Simulation summary

| formula | theory | energy of reaction with the CF radical [eV] |
|---|---|---|
| single molecule of (H3C)3Si-OH | ωB97M-V (Psi4, def2-TZVPD) | -2.267 |
| single molecule of F2(HO)Si-OSiF3 | ωB97M-V (Psi4) | -0.879 |